Simulation summary

Formula & Case & Theory & Strain energy [meV per atom] & Stress along the uniaxial loading direction (positive for tension) [GPa] \\
\hline
chalcostibite copper antimony disulfide & uniaxial strain ε = -1.6% along [010] & DFT (r2SCAN) & 1.428 & -1.369 \\